DFT results

compound, case, method, remark, average BEC of O along a [e], mean Born effective charge Z*bb of O [e], Born effective charge along c averaged over all O ions [e]
perovskite BaZrO3 with 1 Al and 1 Ta both substituting for Zr per 8 formula units, "lowest arrangement found, stress-free, space group Pm-3m, pseudocubic axes a ≤ b ≤ c", PBEsol on r2SCAN+rVV10 geometries, not checked against measurements, -2.90, -2.90, -2.90